Formula & Symmetry & System & Theory & Remark & Result \\
\hline
Ga$_{5}$RhSc & P4/mmm, No. 123 & Au on the Rh site, 1 in 4 & HSE06 & - & energy of substitution 2.23 eV \\
CdZn4S5 & Imm2 & (100) surface, 7.7 Å film & r2SCAN+D4 & - & ionization potential (IP) 6.31 eV \\
Fe$_{3}$RuSr$_{4}$O$_{12}$ & P4/mmm, No. 123 & neutral vacant O site (site 4 of 4), 40-atom cell & PBEsol & doubtful & electronic DOS in a window of about ±0.4 eV centered on the Fermi energy 0.377 states/eV per atom; spin polarization P close to the Fermi level -18.90 %; largest local spin magnetic moment μ$_{spin}$ 3.072 μ_B \\
Sr3Rh2Zn & R-3c & neutral Zn vacancy, 24-atom cell, from the pure elements & PBEsol & - & defect formation energy 1.33 eV \\
LaK$_{3}$Br$_{6}$ & R-3, No. 148 & (11-20)-oriented surface, 16.5 Å film & HSE06 & - & calculated minimum direct band gap 4.862 eV \\
ScTi4Ir5 & P4/mmm & - & rMS-RPBEl & - & electronic DOS in a window of about ±0.2 eV centered on the Fermi energy 0.729 states/eV per atom \\
In$_{4}$Ni$_{3}$ & C2/m, No. 12 & - & r2SCAN & - & formation energy from the elements -0.13 eV atom⁻¹ \\
MoNbTaP$_{3}$ & Cm, No. 8 & (010)-oriented surface, 6.5 Å film & HSE06 & - & calculated band gap 0.00 eV \\